Computed values

| Crystal | Space group | Case | Method | Remark | Result |
|---|---|---|---|---|---|
| monoclinic K₂CaCl₄ | C2/m | +2% (010) biaxial strain | r2SCAN | - | lowest optical phonon at the zone centre (negative if imaginary) 72.72 cm⁻¹; mean electronic relative permittivity 2.429; long-wavelength refractive index (mean over directions) 1.558 |
| tetragonal ZrPd | P4/nmm | - | EAM (force field) | doubtful: it relaxed to a cell whose proportions differ from the given one's by over 8% | volume 19.4 Å³/atom |